First-principles data

r²SCAN predicts that the Liᵢ⁰ defect in rhombohedral F6 Ga1 Ru1 [R-3] (32-atom simulation cell) has a total spin magnetic moment of the cell of 3 μB and a maximum spin magnetic moment on a single atom of 0.553 μB.
PBEsol gives the Fe_Cu defect (4-fold site) in monoclinic Al2 Cu9 Sr3 [C2/m] (sublattice concentration 1/18) (remark: doubtful) a total spin magnetic moment of the cell of 1.753 μB.
LDA predicts that Mn substituting for Rh in CaAgRhH6 [F-43m] (1 in 4) has a total spin magnetic moment of the cell of 2 μB and a maximum spin magnetic moment on a single atom of 1.807 μB.
r2SCAN+rVV10 gives Mg5CrSi6O18 [Imm2] (close pair) a total spin magnetic moment of the cell of 8 μB and a maximum spin magnetic moment on a single atom of 3.302 μB.
PBEsol gives the N_O defect (site 2 of 8) in monoclinic ordered Sn₀.₂₅Ge₀.₂₅Si₀.₅O₂ [Pm] (N doping level: 6.25%) a total spin magnetic moment of the cell of 0.999 μB and a maximum spin magnetic moment on a single atom of 0.535 μB.
PBEsol predicts that the Bi_Ge defect in monoclinic Ca1 Ge1 O5 Ti1 [C2/c] (sublattice concentration 1/4) has a total spin magnetic moment of the cell of 0.999 μB and a maximum spin magnetic moment on a single atom of 0.237 μB.
r2SCAN+rVV10 gives the Ge_P defect (site 1 of 6) in rhombohedral As1 Ga3 In4 P6 [R3m] (sublattice concentration 1/18) (remark: doubtful: the moment doesn't fit the electron count, so bands are partly filled on this k-mesh) a total spin magnetic moment of the cell of 0.545 μB and a maximum spin magnetic moment on a single atom of 0.055 μB.
vdW-DF predicts that the V_P⁰ defect in α-SrGeP₂O₈ (48-atom simulation cell) has a total spin magnetic moment of the cell of 1 μB and a maximum spin magnetic moment on a single atom of 0.690 μB.
PBEsol+D3(BJ) predicts that Tl substituting for Cd (site 2 of 4) in Cd4S3Te [Pm] (1 in 16) has a total spin magnetic moment of the cell of 0.926 μB and a maximum spin magnetic moment on a single atom of 0.172 μB.
r2SCAN+rVV10 predicts that the As_S defect (site 3 of 3) in hexagonal Al1 La3 Ni1 S7 [P6₃] (sublattice concentration 1/28) (remark: not the ground state) has a total spin magnetic moment of the cell of 7 μB and a maximum spin magnetic moment on a single atom of 1.418 μB.
SOGGA predicts that the Sr_Y defect in rhombohedral La1 O3 Y1 [R-3] (sublattice concentration 1/6) has a total spin magnetic moment of the cell of 0.964 μB and a maximum spin magnetic moment on a single atom of 0.113 μB.
r2SCAN+D3(BJ)-ATM predicts that the Y_Sr defect (8-fold site) in monoclinic Ir1 O6 Sr3 [P2₁/c] (sublattice concentration 1/12) (remark: not the ground state) has a total spin magnetic moment of the cell of 11 μB and a maximum spin magnetic moment on a single atom of 1.317 μB.
PBEsol+SOC predicts that the V_O⁰ defect (site 1 of 3) in monoclinic Gd2 O7 Si2 [C2/m] (33-atom simulation cell) (remark: doubtful) has a total spin magnetic moment of the cell of 41.73 μB, a maximum spin magnetic moment on a single atom of 6.741 μB and a largest single-atom μ_orb (magnitude) of 0.016 μB.
r²SCAN gives the Sc_Ta defect in orthorhombic LaTaO₄ (sublattice concentration 1/4) a total spin magnetic moment of the cell of 2 μB and a maximum spin magnetic moment on a single atom of 0.755 μB.
LDA predicts that In substituting for W in a sheet of WSe2 (1 in 12) (remark: doubtful: the moment doesn't fit the electron count, so bands are partly filled on this k-mesh) has a total spin magnetic moment of the cell of 0.851 μB and a maximum spin magnetic moment on a single atom of 0.089 μB.
PBEsol predicts that the Pb_S⁰ defect in monoclinic Mg1 Pb1 S1 Se1 [P2/m] (32-atom simulation cell) has a total spin magnetic moment of the cell of 1.989 μB and a maximum spin magnetic moment on a single atom of 0.437 μB.
PBEsol predicts that the N_O defect (site 1 of 3) in melilite-type Sr₂CuSi₂O₇ (N doping level: 3.57%) has a total spin magnetic moment of the cell of 5 μB and a maximum spin magnetic moment on a single atom of 0.688 μB.
vdW-DF-C09 gives the Zn_Cr⁰ defect in orthorhombic Cr1 O4 Sc1 Zn1 [Imma] (28-atom simulation cell) (remark: doubtful: the moment doesn't fit the electron count, so bands are partly filled on this k-mesh) a total spin magnetic moment of the cell of 2.472 μB and a maximum spin magnetic moment on a single atom of 2.600 μB.
PBEsol+SOC predicts that Ru substituting for Ta in Ba2BiTaO6 [R-3] (1 in 4) has a total spin magnetic moment of the cell of 2.986 μB, a maximum spin magnetic moment on a single atom of 1.942 μB and a largest single-atom μ_orb (magnitude) of 0.023 μB.
r²SCAN gives the Sbᵢ⁰ defect in monoclinic ordered In₀.₇₅Al₀.₂₅P₀.₇₅Sb₀.₂₅ [Pm] (32-atom simulation cell) (remark: doubtful: the moment doesn't fit the electron count, so bands are partly filled on this k-mesh) a total spin magnetic moment of the cell of 0.833 μB and a maximum spin magnetic moment on a single atom of 0.212 μB.
HISS gives the V_Co⁰ defect in hexagonal Co3 Ir3 Mo1 W1 [P-6m2] (24-atom simulation cell) (remark: doubtful) a total spin magnetic moment of the cell of 12.87 μB.
DD-RSH-CAM gives the B_Ge defect (site 2 of 3) in monoclinic ordered Sn₀.₂₅Ge₀.₇₅Te [Pm] (sublattice concentration 1/12) a total spin magnetic moment of the cell of 1 μB and a maximum spin magnetic moment on a single atom of 0.239 μB.
r²SCAN gives the V_Al⁰ defect (site 2 of 3) in rhombohedral Al3 In4 P7 [R3m] (42-atom simulation cell) (remark: doubtful: the moment doesn't fit the electron count, so bands are partly filled on this k-mesh) a total spin magnetic moment of the cell of 0.875 μB and a maximum spin magnetic moment on a single atom of 0.094 μB.
r²SCAN predicts that the C_N defect (next to 3 In and 3 Sc) in monoclinic ordered Sc₀.₅In₀.₅N [C2/c] (sublattice concentration 1/16) (remark: doubtful: the moment doesn't fit the electron count, so bands are partly filled on this k-mesh) has a total spin magnetic moment of the cell of 0.781 μB and a maximum spin magnetic moment on a single atom of 0.325 μB.
r²SCAN gives a substitutional vanadium impurity at the chromium site (site 2 of 2) in tetragonal Ag1 Cr2 O8 Sc1 [I-4m2] (sublattice concentration 1/6) a total spin magnetic moment of the cell of 1 μB and a maximum spin magnetic moment on a single atom of 0.279 μB.
r2SCAN+D3(BJ) predicts that the Ru_Si defect in akimotoite (MgSiO₃) [R-3] (sublattice concentration 1/14) has a total spin magnetic moment of the cell of 2 μB and a maximum spin magnetic moment on a single atom of 1.281 μB.
LDA predicts that the In_Ge defect in alpha-cristobalite GeO₂ (sublattice concentration 1/8) has a total spin magnetic moment of the cell of 1 μB and a maximum spin magnetic moment on a single atom of 0.283 μB.
r²SCAN predicts that the Mn_In defect in NaCl-type InAs (sublattice concentration 1/16) (remark: doubtful) has a total spin magnetic moment of the cell of 2.449 μB.
LDA predicts that the Na_Be⁰ defect in hexagonal Be1 Na1 P1 [P6₃/mmc] (54-atom simulation cell) (remark: doubtful) has a total spin magnetic moment of the cell of 0.004 μB and a maximum spin magnetic moment on a single atom of 0.000 μB.
PBEsol gives the V_Al⁰ defect in orthorhombic Al1 Ga1 Mn1 O4 [Cmcm] (28-atom simulation cell) (remark: not the ground state) a total spin magnetic moment of the cell of 17 μB and a maximum spin magnetic moment on a single atom of 3.669 μB.
r²SCAN gives Rh substituting for Ni in BaCo3NiO8 [R-3m] (1 in 4) a total spin magnetic moment of the cell of 5 μB and a maximum spin magnetic moment on a single atom of 0.353 μB.
r²SCAN predicts that the Fe_Sb defect (site 2 of 4) in rhombohedral Sb4 Te3 [R-3m] (sublattice concentration 1/32) (remark: doubtful: the moment doesn't fit the electron count, so bands are partly filled on this k-mesh) has a total spin magnetic moment of the cell of 3.957 μB and a maximum spin magnetic moment on a single atom of 3.413 μB.